Relaxed structures from a DFT study of interstitial In near the interface of amorphous HfO2 on amorphous In3GaZn2O8

They can include metastable forms and reference structures, such as a clean host or a free molecule. Learned potentials proposed many of the starting structures, and made any amorphous part.

A periodic cell (Ga20Hf80In61O320Zn40, charge +2, net moment 1 μB), relaxed in HSE06:
521
Lattice="11 11 0 -11 11 0 0 0 26.6804" pbc="T T T"
O 4.354 5.772 0.33
In 1.718 9.24 0.269
O 4.347 16.777 0.337
In 1.723 20.25 0.274
O -5.951 11.027 0.538
O 5.045 11.018 0.525
Ga 0.838 4.079 0.749
O -7.518 8.288 0.728
O 3.477 8.285 0.724
Ga 0.84 15.075 0.754
In -1.36 1.825 0.942
O -0.483 5.402 0.917
O -0.48 16.396 0.919
In -1.353 12.827 0.959
O 0.399 7.797 1.127
Zn -5.943 12.897 1.085
Zn 5.07 12.873 1.1
O 0.418 18.787 1.122
O -3.976 5.319 1.432
Zn -4.091 7.407 1.427
Zn 6.916 7.407 1.422
O -3.962 16.318 1.432
O -3.566 9.659 1.47
O 7.433 9.664 1.474
O -2.138 7.359 1.593
O -2.129 18.363 1.578
In -1.382 9.404 1.793
In -1.367 20.402 1.792
O 0.604 2.6 1.91
O 0.704 10.22 1.908
In 1.919 11.939 1.927
O 0.618 13.588 1.924
O 0.723 21.205 1.923
O 1.942 5.067 1.974
In -6.149 9.521 1.966
In 4.853 9.525 1.962
In -9.107 11.945 1.961
O 1.95 16.064 1.965
In 3.657 6.529 2.1
In 3.673 17.529 2.111
Zn -3.786 11.431 2.233
In -2.105 5.279 2.333
Zn 7.227 11.409 2.292
In -2.091 16.271 2.345
Ga 0.732 6.463 2.396
O -7.446 13.169 2.409
Zn -5.064 15.142 2.435
Zn 5.927 15.13 2.427
Ga 0.745 17.462 2.403
O -1.766 11.414 2.486
O 9.256 11.411 2.463
O 3.577 13.138 2.452
O -4.575 13.289 2.513
O 6.459 13.288 2.479
O -1.82 3.226 2.753
O -5.614 7.634 2.776
O 5.377 7.633 2.752
O -1.823 14.206 2.762
O 3.117 10.408 2.938
O -7.876 10.413 2.951
Zn 3.028 14.819 3.242
Zn 3.024 3.823 3.277
O 2.111 7.362 3.274
O 2.136 18.344 3.281
O 4.602 5.044 3.441
O -5.21 10.715 3.535
O 4.611 16.038 3.453
O 5.767 10.719 3.555
O -0.493 5.95 3.657
In 1.526 9.258 3.695
O -0.495 16.976 3.655
In 1.567 20.235 3.735
Zn -6.746 11.883 3.794
O -0.746 9.107 3.898
Zn 4.196 11.838 3.882
Zn 7.778 13.444 3.919
O -0.711 20.115 3.896
In -0.006 3.402 3.976
Zn -3.234 13.429 3.951
In 0.016 14.339 3.987
O -3.091 5.647 4.233
O -3.091 16.644 4.224
O 0.662 1.329 4.296
O 0.666 12.273 4.333
In -1.066 11.133 4.519
In 9.973 11.133 4.509
In 5.767 6.598 4.629
In -1.77 7.39 4.647
In -1.761 18.405 4.643
In -5.225 6.578 4.662
O 1.868 14.953 4.748
O 1.848 3.969 4.78
O -3.724 8.096 4.913
O 7.281 8.111 4.851
O 8.038 11.697 4.883
O -2.991 11.695 4.962
In -4.368 9.95 5.3
In 6.643 9.953 5.303
O -7.525 12.355 5.438
O -1.186 3.703 5.644
O 3.485 12.254 5.578
O 7.091 14.094 5.634
O -1.19 14.668 5.619
O 3.813 6.915 5.656
O -3.946 14.121 5.651
O 3.865 17.871 5.748
Ga -2.892 4.655 5.827
O -9.13 9.167 5.798
O 1.845 9.333 5.757
Ga -2.896 15.66 5.818
In 2.562 5.296 6.198
In -9.461 12.266 6.226
In 2.627 16.214 6.189
O -4.677 5.464 6.327
O -6.261 9.705 6.338
In 1.539 12.086 6.269
O -4.683 16.541 6.313
O 4.769 9.681 6.371
O -1.077 7.866 6.54
Ga 3.35 8.471 6.496
O -0.355 11.004 6.539
O 10.709 11.065 6.532
O -1.095 18.934 6.526
Ga -7.609 8.429 6.587
Ga -6.751 11.43 6.829
Zn 5.517 14.563 6.807
Zn -5.51 14.652 6.815
Zn 0.285 9.149 6.947
In -3.432 12.465 6.948
In 7.699 12.452 6.877
Ga 4.294 11.364 6.997
Zn 0.307 20.193 6.959
O 7.569 10.388 7.119
O -3.625 10.398 7.202
O -5.483 12.624 7.367
O 5.629 12.56 7.363
O -2.18 16.295 7.425
O 1.025 16.471 7.427
O 3.81 4.289 7.453
O -2.216 5.297 7.476
O 0.981 5.524 7.482
O 3.827 15.152 7.46
In -0.429 14.939 7.633
In -0.448 3.973 7.676
O -8.271 11.349 7.824
O 0.87 2.308 7.934
Ga -1.818 7.017 7.941
O 0.844 13.199 7.948
Ga -1.826 18.022 7.893
O 2.751 11.258 7.996
O -1.947 13.335 8.033
O -1.894 2.307 8.067
Zn -4.519 5.97 8.142
Zn -4.628 17.118 8.108
O 2.765 8.071 8.218
O -8.025 8.091 8.41
In -0.774 11.604 8.524
In 10.37 11.596 8.577
O -3.439 7.544 8.701
O -3.417 18.566 8.706
O 6.35 15.003 8.81
O -4.672 15.174 8.768
O 0.316 9.699 8.899
Zn 1.397 17.633 8.934
O 0.577 20.731 8.872
Zn 1.454 6.661 8.999
In -4.104 9.586 9.016
In 7.223 9.681 9
O -0.576 18.01 9.237
Zn 2.079 2.096 9.436
O -0.576 7.072 9.363
In -8.332 9.975 9.433
O 5.317 10.469 9.446
Zn -5.657 12.373 9.367
Zn 5.566 12.418 9.361
Zn 2.135 12.934 9.407
In 4.321 4.517 9.473
In 2.42 9.719 9.451
In 4.332 15.406 9.482
O -6.047 10.439 9.551
O -5.711 6.372 9.708
O -2.158 10.126 9.692
O 9.166 10.072 9.712
O -3.801 12.447 9.694
In -2.987 14.451 9.73
In -2.939 3.338 9.79
O -0.974 4.263 9.816
O 5.273 6.516 9.758
O 7.401 12.28 9.821
O -0.952 15.243 9.77
O 4.021 13.383 9.939
O -7.032 13.543 9.92
O 2.672 16.567 10.141
O 2.677 5.611 10.247
Ga -0.859 8.84 10.188
Ga -0.415 19.77 10.252
O -0.491 1.25 10.52
O -0.733 12.239 10.473
In -7.328 7.346 10.566
O -8.659 11.541 10.73
Ga -1.274 5.892 10.81
O 1.71 8.017 10.848
O 2.117 11.325 10.772
Ga -1.175 16.913 10.76
O 1.317 18.804 10.754
In 7.01 7.087 10.928
In -4.123 7 11.024
In 3.743 7.297 10.953
O -4.482 9.036 11.083
O -2.996 16.309 11.139
O 1.631 3.018 11.222
O -3.061 5.232 11.174
O 6.895 9.12 11.16
In -2.689 11.685 11.216
O 1.685 13.927 11.191
O -2.027 7.631 11.289
O 3.887 9.328 11.31
In 8.668 11.584 11.302
O -1.773 18.66 11.284
Ga 5.475 10.259 11.353
O -7.517 9.151 11.467
Ga -5.913 10.125 11.555
In -0.38 14.038 11.591
In -0.372 3.054 11.689
Zn 0.401 11.284 11.711
O -2.437 2.713 11.838
O -2.482 13.766 11.786
O -0.367 9.528 11.921
Zn -10.184 11.385 11.886
In -7.437 12.96 11.964
In 3.709 13.104 12.011
In 2.022 15.831 12.036
O -0.124 20.661 12.035
In 2.019 4.828 12.14
O 4.046 15.149 12.099
O -0.121 16.205 12.141
O 3.979 4.062 12.236
O -0.141 5.314 12.179
O -5.584 11.885 12.203
O 5.52 11.945 12.228
Zn 2.718 10.424 12.378
O -5.794 6.823 12.454
O 5.236 6.781 12.483
In 1.349 19.278 12.789
Zn -2.952 4.218 12.941
In 1.18 8.284 12.926
Zn -2.903 15.288 12.917
O -3.009 10.703 12.972
In -1.855 19.765 13.05
In -2.042 8.777 13.056
O 8.207 10.746 13.121
O -0.157 12.458 13.13
O -0.22 1.45 13.176
Ga 4.974 5.124 13.283
Ga 4.958 16.198 13.263
O 2.227 17.425 13.443
O 2.233 6.486 13.513
O 5.379 9.816 13.539
O -5.869 9.866 13.632
O -8.444 11.996 13.55
O 2.818 11.968 13.581
O -4.577 15.169 13.782
O 6.364 15.165 13.776
O 1.105 3.869 13.935
O -0.48 7.535 13.92
Zn -5.268 8.041 13.945
Zn 5.906 7.967 13.928
O 1.235 14.846 13.893
O -0.328 18.516 13.893
O -3.26 18.642 14.01
O -3.408 7.694 14.065
Hf -4.674 11.401 14.213
Hf 6.391 11.448 14.218
O -1.776 4.621 14.424
Hf 0.003 5.606 14.405
Zn -7.677 10.381 14.355
O -1.709 15.628 14.398
Hf 0.107 16.613 14.373
Hf 1.11 1.987 14.722
Zn 9.694 11.658 14.72
Zn -1.256 11.78 14.679
Hf 1.191 13.005 14.667
O 2.237 19.759 14.659
In 3.709 9.911 14.826
O 4.367 5.319 15.049
O 2.035 8.63 15.014
O 4.331 16.336 15.01
O -5.78 12.937 15.063
O 5.26 12.963 15.088
O 0.429 10.954 15.349
O -10.566 10.926 15.414
O -2.941 11.406 15.373
Hf 3.077 17.97 15.396
Hf 3.042 6.809 15.516
O 7.962 11.375 15.524
Zn -2.634 17.728 15.538
Zn -2.712 6.752 15.556
O 4.753 8.094 15.574
O -0.526 13.442 15.646
O -0.648 2.387 15.693
O -6.156 7.983 15.679
Hf -5.114 14.879 15.759
Hf 5.835 14.939 15.759
O 1.458 5.708 15.987
O 5.515 10.663 16.003
O 1.524 16.785 15.953
O -5.179 10.756 16.158
O -8.569 13.395 16.224
O 2.458 13.423 16.205
O -0.997 5.974 16.276
O -7.915 10.751 16.301
O -3.459 13.789 16.339
O -0.94 16.975 16.253
O -4.015 5.455 16.388
O 7.497 13.828 16.393
Hf -1.712 14.909 16.404
O -3.975 16.438 16.352
Hf -1.744 3.905 16.452
O 2.917 10.804 16.479
Hf -9.644 9.743 16.701
Hf 1.122 9.765 16.731
Hf -6.664 12.238 16.836
Hf 4.282 12.315 16.835
O 7.654 7.943 17.028
O -3.372 7.944 17.066
Hf -5.212 8.926 17.188
Hf 5.83 8.916 17.226
Hf -3.2 11.908 17.312
O -6.286 14.38 17.309
O 4.671 14.406 17.317
O 2.433 18.833 17.269
O 2.505 7.657 17.428
O -0.232 8.261 17.437
Hf 7.813 12.012 17.418
O -0.224 19.31 17.4
O 0.083 4.09 17.648
O -1.476 10.659 17.645
O 0.088 15.088 17.621
O 9.46 10.716 17.728
Hf 0.637 17.442 17.695
Hf 0.606 6.377 17.753
Hf 1.968 3.301 17.925
Hf 1.952 14.331 17.913
O -2.383 4.657 18.246
O -2.366 15.638 18.2
O -1.756 2.098 18.323
O 5.295 7.346 18.334
O -5.047 12.273 18.304
O 5.9 12.264 18.251
O -1.793 13.036 18.296
Hf -3.896 17.006 18.329
Hf -1.966 19.827 18.345
Hf -3.923 6.021 18.362
O -5.699 7.389 18.43
Hf -2.005 8.811 18.382
O 4.502 9.821 18.528
O -6.501 9.889 18.528
O -3.768 10.047 18.506
O 7.174 10.043 18.457
O -9.716 10.675 18.496
O 1.213 10.663 18.545
O -7.637 12.903 18.668
O 3.328 12.921 18.676
O 2.144 5.123 18.787
O 2.163 16.155 18.75
O 0.86 13.13 19.141
O 0.896 2.124 19.166
Hf -0.512 0.558 19.287
Hf 3.556 8.094 19.347
Hf -0.563 11.558 19.291
O -5.02 15.815 19.305
O 5.959 15.806 19.321
Hf -7.364 8.148 19.432
Hf -5.753 14.002 19.441
Hf 5.218 13.999 19.445
Hf -0.97 3.681 19.492
O -2.664 7.187 19.517
Hf -0.977 14.668 19.454
O -0.323 16.881 19.518
O -2.663 18.199 19.483
O -0.342 5.853 19.563
O 1.453 7.693 19.79
O 1.513 18.712 19.758
O -1.032 9.503 20.039
Hf -5.109 10.703 20.027
Hf 5.856 10.661 20.038
O -0.98 20.477 20.012
Hf -8.495 11.681 20.093
Hf 2.464 11.679 20.09
O -4.18 13.448 20.515
O 6.816 13.422 20.473
O 3.617 6.552 20.65
Hf 1.515 5.762 20.698
O 2.702 9.7 20.714
O -6.483 12.034 20.717
O 4.495 12.02 20.699
O -1.195 12.958 20.75
O -2.316 15.524 20.719
Hf 1.524 16.775 20.664
O 3.632 17.553 20.677
O -1.169 1.931 20.753
O -2.314 4.504 20.766
O -8.278 9.714 20.751
O -5.929 9.027 20.909
O 5.079 9.019 20.926
O -10.348 11.176 21.029
O 0.622 11.191 21.042
O 0.461 15.001 21.05
O 0.468 3.987 21.084
Hf -1.702 17.354 21.143
Hf -1.718 6.344 21.191
Hf 0.692 9.076 21.213
O -6.69 14.689 21.151
O 4.318 14.68 21.165
Hf 0.714 20.068 21.206
O 7.343 10.619 21.325
O -3.683 10.639 21.377
O -8.688 12.926 21.72
O 2.292 12.933 21.713
O 0.093 6.972 21.925
O 0.11 17.984 21.891
Hf -3.509 14.488 22.006
Hf 7.448 14.464 21.991
Hf 0.335 2.135 22.105
O -2.981 7.623 22.11
Hf 0.311 13.157 22.104
O -2.954 18.618 22.097
Hf 4.403 5.494 22.23
Hf 4.395 16.488 22.254
O -4.589 5.202 22.403
O -4.582 16.213 22.395
O 2.271 5.646 22.569
Hf -7.091 9.144 22.612
Hf 3.896 9.132 22.589
O 2.258 16.63 22.554
Hf -2.794 9.536 22.673
Hf 8.213 9.534 22.656
Hf 4.138 13.138 22.659
Hf -6.837 13.153 22.659
O 1.952 8.568 22.823
O -0.783 9.401 22.817
O 1.973 19.56 22.831
O -0.774 20.402 22.804
O -2.142 5.393 23.108
O -6.784 11.04 23.125
O 4.205 11.028 23.111
O -2.132 16.365 23.077
O -2.136 2.635 23.283
O -6.193 7.375 23.281
O 4.783 7.37 23.274
O 6.179 13.338 23.253
O -4.8 13.363 23.266
O -2.107 13.627 23.3
O 4.046 4.053 23.636
O 4.032 15.036 23.646
O 0.612 0.673 23.738
O 0.592 11.685 23.735
O 0.419 3.239 23.833
Hf -3.744 6.596 23.817
O 0.429 14.257 23.833
Hf -3.722 17.591 23.804
Hf 1.355 17.869 23.838
Hf 1.349 6.879 23.851
O 8.62 10.925 24.239
O -3.721 8.658 24.273
O 7.29 8.651 24.26
O -2.385 10.924 24.262
Hf -1.284 4.208 24.552
O -7.785 12.83 24.564
O 3.203 12.811 24.559
Hf -1.281 15.223 24.564
Hf -0.49 10.256 24.701
Hf -3.466 12.715 24.694
Hf 7.529 12.704 24.683
Hf -0.487 21.25 24.694
O 3.743 9.2 24.846
O -0.071 5.914 24.918
O -7.247 9.208 24.854
O 6.137 11.189 24.939
O -0.056 16.915 24.919
O -5.251 5.799 25.006
O 5.768 5.816 25
O -4.861 11.204 24.953
O 2.809 6.313 25.07
O 2.817 17.31 25.055
O 0.592 8.511 25.249
O 0.596 19.512 25.249
Hf 1.179 1.898 25.278
Hf -6.868 11.125 25.271
Hf 4.13 11.11 25.262
Hf 1.174 12.904 25.27
O -2.956 3.506 25.503
O -2.6 6.271 25.509
O -2.952 14.514 25.508
O -2.569 17.25 25.483
Hf 3.854 4.344 25.603
Hf -6.507 7.399 25.602
Hf 4.498 7.397 25.591
Hf 3.859 15.342 25.613
Hf -3.7 9.895 26.076
Hf 7.302 9.895 26.077
O -0.147 0.569 26.203
O -0.401 3.127 26.212
O -1.696 9.157 26.223
O -0.148 11.576 26.208
O -0.397 14.127 26.22
O -1.695 20.155 26.218
O 2.169 3.519 26.278
Zn -4.232 4.696 26.309
O 2.176 14.506 26.29
Zn -4.235 15.703 26.309
Hf -0.973 7.115 26.365
O -5.719 14.191 26.384
O 5.273 14.187 26.404
Hf -0.96 18.118 26.368
O -8.615 11.302 26.516
O 2.384 11.291 26.512
O -4.951 8.305 26.559
O 6.05 8.308 26.555
O 7.954 11.958 26.626
O -3.052 11.967 26.654
